DFT results

At the BEEF-vdW level, a neutral Al-on-Pd antisite defect (AlPd) in Ti2Pd2Au2InAl (space group P-4m2) (supercell size: 32 atoms, reference: pure elements) (remark: doubtful: it includes the strain energy of another functional's geometry) shows an E_f of 1.3 eV. At the PET-OMAD-S (machine-learned potential) level, a neutral Mg-on-Pd antisite defect (MgPd) in Mg10LaPd2 (space group P-1) (supercell size: 26 atoms, reference: pure elements) shows an E_f of 1.4 eV. According to r²SCAN, a neutral vacant Ga site (VGa) (site 2 of 3) in Ba2PdAu3Ga4 (space group P-4m2) (supercell size: 30 atoms, reference: pure elements) has an E_f of 0.9 eV. At the PET-MAD-S 1.6 (machine-learned potential) level, a neutral C interstitial (C_i) in RuPt4Pd3 (space group I4/mmm) (supercell size: 32 atoms, reference: pure elements) shows an E_f of 1.1 eV. At the GGA-PBEsol level, a neutral vacant Hf site (VHf) in CrTiHfN3 (space group P3m1) (supercell size: 24 atoms, reference: pure elements) (remark: not the ground state) shows an E_f of 2.8 eV. According to r²SCAN, a neutral Sb-on-Se antisite defect (SbSe) in CuSbSe (space group Pnma) (supercell size: 24 atoms, reference: pure elements) has an E_f of 1.0 eV. At the r²SCAN level, a neutral Sb-on-In antisite defect (SbIn) (site 3 of 4) in In3As2Sb (space group Pmm2) (supercell size: 24 atoms, reference: pure elements) (remark: doubtful) shows an E_f of 1.9 eV. According to GGA-PBEsol, a neutral La vacancy (next to 6 P) in La5P4Sb (space group C2/m) (30-atom cell, from the pure elements) has an E_f of 6.9 eV. At the r²SCAN level, a neutral vacant Se site (VSe) (site 1 of 2) in Pt2S2SeTe (space group P3m1) (supercell size: 36 atoms, reference: pure elements) (remark: doubtful: it includes the strain energy of another functional's geometry) shows an E_f of 1.8 eV. At the r²SCAN level, a neutral W-on-Al antisite (site 2 of 3) in WAl3 (space group Pmm2) (32-atom cell, W-rich) shows an E_f of 0.5 eV. At the GGA-PBEsol level, a neutral S vacancy (site 3 of 3) in BaSbGaS4 (space group P21/m) (28-atom cell, from the pure elements) shows an E_f of 1.6 eV. At the SOGGA11 level, a neutral H interstitial (H_i) in KLaIn2Cl6 (space group R3) (supercell size: 30 atoms, reference: pure elements) (remark: doubtful: it includes the strain energy of another functional's geometry) shows an E_f of 2.0 eV. According to r²SCAN, a neutral Mg-on-Ga antisite defect (MgGa) (5-fold site) in Sr2Mg4InGa3 (space group P-4m2) (supercell size: 30 atoms, reference: pure elements) has an E_f of 1.3 eV. At the GGA-PBEsol level, a neutral Ru vacancy (5-fold site) in LaRu2Sb2 (space group P4/nmm) (30-atom cell, from the pure elements) shows an E_f of 0.1 eV. At the r²SCAN-L level, a neutral vacant Pd site (VPd) in Sc4PdGa3 (space group Pmm2) (supercell size: 32 atoms, reference: pure elements) (remark: doubtful: it includes the strain energy of another functional's geometry) shows an E_f of 2.4 eV. At the HSE level, a neutral C self-interstitial (C_i) in Zr4AlC3 (space group P63/mmc) (supercell size: 48 atoms, reference: pure elements) (remark: doubtful: it includes the strain energy of another functional's geometry) shows an E_f of 0.6 eV.